Calculated properties

Pd₃CrSe₄ [P4̄3m, #215]
functional: DFT-r2SCAN
mean Bader charge (Pd): 0.08 e
mean Bader charge (Cr): 1.06 e
mean Bader charge (Se): -0.33 e

Sr₂Mg₁₂Sn₇ [P3̄, #147]
functional: DFT-r2SCAN
mean Bader charge (Sr): 1.41 e
mean Bader charge (Mg): 1.48 e
mean Bader charge (Sn): -2.93 e

Pd6Al2B [Fm-3m]
functional: DFT-r2SCAN
mean Bader charge (Pd): -0.57 e
mean Bader charge (Al): 1.51 e
mean Bader charge (B): 0.40 e

MgRh₆As₄ [P6̄m2, #187]
functional: DFT-r2SCAN
mean Bader charge (Mg): 1.65 e
mean Bader charge (Rh): -0.23 e
mean Bader charge (As): -0.07 e

Ce₂Pd₂₁Si₆ [Fm3̄m, #225]
functional: DFT-r2SCAN
mean Bader charge (Ce): 1.63 e
mean Bader charge (Pd): -0.43 e
mean Bader charge (Si): 0.96 e

CaCo₄Si₆ [I4̄2m, #121]
functional: DFT-r2SCAN
mean Bader charge (Ca): 1.33 e
mean Bader charge (Co): -0.79 e
mean Bader charge (Si): 0.30 e

C₁₈H₂₆Cl₂N₂ [P1̄, #2]
functional: r²SCAN+rVV10
mean Bader charge (C): 0.12 e
mean Bader charge (H): 0.08 e
mean Bader charge (N): -1.37 e
mean Bader charge (Cl): -0.78 e

Sr4Ta2O9 [P21/c]
functional: DFT-r2SCAN
mean Bader charge (Sr): 1.62 e
mean Bader charge (Ta): 2.96 e
mean Bader charge (O): -1.38 e

Rh₄Cu₂B₃ [Amm2, #38]
functional: DFT-r2SCAN
mean Bader charge (Rh): -0.19 e
mean Bader charge (Cu): 0.12 e
mean Bader charge (B): 0.18 e

Mg₃Cu₂Ga₉ [Immm, #71]
functional: DFT-r2SCAN
mean Bader charge (Mg): 1.58 e
mean Bader charge (Cu): -0.38 e
mean Bader charge (Ga): -0.44 e

Ca₂Zn₅Ge₃ [Ibam, #72]
functional: DFT-r2SCAN
mean Bader charge (Ca): 1.41 e
mean Bader charge (Zn): -0.04 e
mean Bader charge (Ge): -0.87 e

SrPd₃AuIn [P6̄m2, #187]
functional: DFT-r2SCAN
mean Bader charge (Sr): 1.44 e
mean Bader charge (Pd): -0.45 e
mean Bader charge (Au): -0.58 e
mean Bader charge (In): 0.48 e

W₂Fe₃Pt₄ [C2/m, #12]
functional: DFT-r2SCAN
mean Bader charge (W): 0.94 e
mean Bader charge (Fe): 0.51 e
mean Bader charge (Pt): -0.85 e

Fr(NH3)2NH2 [C2221]
functional: r²SCAN+rVV10
mean Bader charge (Fr): 0.87 e
mean Bader charge (N): -1.25 e
mean Bader charge (H): 0.36 e

CuAuGa [P4₂/mmc, #131]
functional: DFT-r2SCAN
mean Bader charge (Cu): 0.10 e
mean Bader charge (Au): -0.63 e
mean Bader charge (Ga): 0.53 e

RaMn2Sb2 [I4/mmm]
functional: r²SCAN+rVV10
mean Bader charge (Ra): 1.38 e
mean Bader charge (Mn): 0.66 e
mean Bader charge (Sb): -1.36 e